Within LDA, HfPtSe₄ (space group C2/m, no. 12) (+3.6% biaxial (100) strain at constant perpendicular cell length) (remark: doubtful) is found to have a density of states within about 0.2 eV of the Fermi level of 0.140 states/eV per atom. AgNi (space group P4/mmm, no. 123) (ε_[001] = +2.4%, uniaxial) was studied in LDA, where its density of states within about 0.2 eV of the Fermi level equals 1.506 states/eV per atom, its mean Fermi velocity equals 2.500 10⁵ m/s, its spin polarisation near the Fermi level equals -39.03 % and its largest spin moment on one atom equals 0.198 μB. Within SCAN, C₂GeHf₂Sn (space group P3m1, no. 156) is found to have a density of states within about 0.2 eV of the Fermi level of 0.276 states/eV per atom. Fe₅Mn₃ (space group Cmm2, no. 35) (under 9 GPa) was studied in PBEsol, where its density of states within about 0.2 eV of the Fermi level equals 1.304 states/eV per atom, its spin polarisation near the Fermi level equals 40.07 % and its largest spin moment on one atom equals 2.075 μB. As measured, FePt (chemically ordered) has an ordered moment of 2.8 μB (for Fe, neutron diffraction). Within PBE, FePt (space group R-3m, no. 166) is found to have a density of states within about 0.2 eV of the Fermi level of 0.741 states/eV per atom, a mean Fermi velocity of 4.511 10⁵ m/s, a spin polarisation near the Fermi level of -50.14 % and a largest spin moment on one atom of 2.830 μB. Within PBEsol, AlNiZr (space group P-62m, no. 189) (+2% equibiaxial strain in (11-20)) is found to have a density of states within about 0.2 eV of the Fermi level of 0.566 states/eV per atom. Within PBEsol, FeMnO₆Ti₂ (space group R3, no. 146) (under 1.5 GPa) is found to have a density of states within about 0.2 eV of the Fermi level of 0.403 states/eV per atom, a spin polarisation near the Fermi level of 92.71 % and a largest spin moment on one atom of 3.501 μB. beta-W-type InNb₃ was studied in LAK, where its density of states within about 0.2 eV of the Fermi level equals 1.383 states/eV per atom. NbO₆Sr₂Ti (space group P4/mmm, no. 123) (+1.6% equibiaxial strain in (100)) was studied in PBEsol, where its density of states within about 0.2 eV of the Fermi level equals 0.215 states/eV per atom, its energy relative to the unstrained cell equals 6.429 meV/atom and its mean in-plane stress, positive in tension equals 5.210 GPa. ScVCu2 (space group P4/mmm) was studied in PBEsol, where its density of states within about 0.2 eV of the Fermi level equals 0.998 states/eV per atom, its mean Fermi velocity equals 2.492 10⁵ m/s, its spin polarisation near the Fermi level equals 13.45 % and its largest spin moment on one atom equals 1.206 μB. ClMgNiP (space group I-4m2, no. 119) was studied in WC, where its density of states within about 0.2 eV of the Fermi level equals 0.737 states/eV per atom. Within SCAN, AsBiGaIn (space group Pmm2, no. 25) (remark: doubtful) is found to have a density of states within about 0.2 eV of the Fermi level of 0.068 states/eV per atom. Within LDA, FeNiB (space group Ima2) is found to have a density of states within about 0.2 eV of the Fermi level of 0.853 states/eV per atom, a spin polarisation near the Fermi level of -33.99 % and a largest spin moment on one atom of 1.580 μB. Within PBE+D3, AsGaInN (space group P3m1, no. 156) (+1.6% equibiaxial strain in (0001)) is found to have a density of states within about 0.2 eV of the Fermi level of 0.299 states/eV per atom and a mean Fermi velocity of 4.036 10⁵ m/s. Within LDA, Se (space group C2/m, no. 12) (under 1 GPa) (remark: doubtful) is found to have a density of states within about 0.2 eV of the Fermi level of 0.158 states/eV per atom. Within PBE, AuCu3-type Bi₃La is found to have a density of states within about 0.2 eV of the Fermi level of 0.561 states/eV per atom.